Calculated properties

According to optB88-vdW//rev-vdW-DF2, SiClI<sub>2</sub>(a) → SiClI(a) + I(a) on Ti<sub>5</sub>Si<sub>3</sub>(0001)-Si/Ti (remark: not checked against measurements; the program warned about an electronic state) has a reaction energy relative to isolated adsorbed species, without coadsorbate interactions of -1.47 eV.
According to r2SCAN with a full core hole, an O atom (neighbours Zn at 1.99 Å (which has 3 O), Ga at 1.99 Å (5 O), Ga at 2.05 Å (5 O), In at 2.20 Å (6 O); 2.74 Å from the defect) at an O vacancy (charge 0; the missing O was bonded to 1 Ga and 2 Zn; nearest metals Ga at 1.5 Å, Zn at 1.7 Å, Zn at 1.9 Å, Ga at 2.7 Å and Ga at 2.7 Å) in non-crystalline InGaZnO<sub>4</sub> formed by cooling at 270 kelvin per picosecond (broadening width 1 eV, energies corrected to reproduce the experimental peak in ZnO) (remark: not checked against measurements; a learned potential made the glass; includes a lasting rearrangement of the glass) has a cross section at the 1st of 4 maxima in the O K-edge NEXAFS spectrum of 1.49 Mb, a σ<sub>abs</sub> at O K-edge peak 2 of 4 of 0.69 Mb, an O K-edge absorption cross section at the 3rd of 4 peaks of 0.49 Mb and an O K-edge XAS peak cross-section (peak 4 of 4) of 0.31 Mb.
At the r2SCAN+rVV10 level, the ligand transfer F* + Zn(CH3)2 → CH3* + ZnF(CH3), which hands CH3 to a top In atom (originally bonded to 3 O and 3 F) on F-terminated bixbyite In<sub>2</sub>O<sub>3</sub>(111) (3.4 F nm⁻²) (lateral cell area of 1.78 nm²) shows a C-In separation at the saddle point (bond formed in the reaction) of 2.30 Å, a Zn-F separation at the saddle point (bond formed in the reaction) of 2.00 Å, a Zn-C separation at the saddle point (bond broken in the reaction) of 2.15 Å, a F-In separation at the saddle point (bond broken in the reaction) of 2.71 Å and a lower bound on the imaginary frequency of the transition state of 43 cm-1.
According to DFT (r2SCAN), Li at the Sc position (Li<sub>Sc</sub>) in ScAl<sub>7</sub>N<sub>8</sub> (Cm, #8) (chemically ordered alloy) has a d<sub>min</sub>(Li–N), q = +3 of 1.82 Å, a Li off-site displacement, q = +3 of 0.62 Å, a d<sub>min</sub>(Li–N), q = 0 of 1.91 Å, a Li off-site displacement, q = 0 of 0.09 Å, a d<sub>min</sub>(Li–N), q = -1 of 1.93 Å and a Li off-site displacement, q = -1 of 0.15 Å.
At the optB86b-vdW on r2SCAN geometries level, Cr migration by the interstitial mechanism in ZrB2 (P6/mmm) (remark: not checked against measurements) shows an E<sub>m</sub> (3D) of 1.07 eV, a ΔE (true interstitial − most stable form, on a host atom's site) of 0.21 eV and a diffusion barrier between interstitial sites, excluding paths that rest on a host atom's site of 0.86 eV.
According to rev-vdW-DF2, an ordered monolayer of the phosphonic acid C6H6F9O3P (R-PO(OH)2 → RPO3H* + ½ H2, R = 1H,1H,2H,2H-perfluorohexyl) on bare Co(0001) (2.72 molecules per nm², 1 per cell) (remark: this kind of calculation missed its lab check; such tilts were far too large) has a tilt angle of the tails relative to the surface normal of 42 °.
At the HSE06 on r2SCAN geometries level, an O atom (bonded to 2 In and 2 Ga; 3.85 Å from the defect) at interstitial H (charge -1; as H on metal; nearest metals In at 1.8 Å, In at 2.0 Å, In at 3.0 Å, In at 3.4 Å and Ga at 3.5 Å) in amorphous ternary oxide containing indium and gallium in a mole ratio of 2 to 1 (remark: such values missed their lab check; a learned potential made the glass; usually not the lowest form at this charge; includes a lasting rearrangement of the glass) shows a C_Q(¹⁷O) of -2.17 MHz.
At the DFT-PBEsol level, the band of the antisymmetric Hf-O stretch of O bonded to two Hf (mixed with the antisymmetric Hf-O stretch of O bonded to three Hf; one mode per cell) at the reacting site after the step O-H* + O-Hf(OH)3* → (O)2Hf(OH)2* + H2O (earlier: HfCl4 binds at O-H and loses Cl as HCl, then H2O replaces the grafted group's Cl with OH, releasing HCl (three times)) on hydroxylated (-111) surface of monoclinic HfO<sub>2</sub> with 2.3 terminal OH/nm² and 2.3 bridging OH/nm² (lateral cell size 1.3 nm²) (remark: not checked against measurements; the product may have lower forms; less sure, as it couples to atoms that were held) shows an infrared intensity per cell for polarization perpendicular to the surface of 19 km/mol.